A Zn atom (bonded to 5 O; 3.65 Å from the defect) at an O vacancy holding one H (charge +1; as H on metal; the missing O was bonded to 3 In and 1 Zn; nearest metals In at 1.8 Å, In at 2.5 Å, In at 2.8 Å, In at 2.9 Å and Zn at 3.0 Å) in low-density a-InGaZnO4 model with ρ = 5.53 g·cm⁻³ was studied in LAK on r²SCAN geometries (remark: such values missed their lab check; a learned potential made the glass), where its quadrupole coupling C_Q of ⁶⁷Zn equals -4.7 MHz.